Formula, Space group, Case, Method, Remark, Surface energy [J/m²]
GeRhZr4(100) surface, I422, 9.8 Å film, HISS+SOC, doubtful: it includes the strain energy of another functional's geometry, 2.13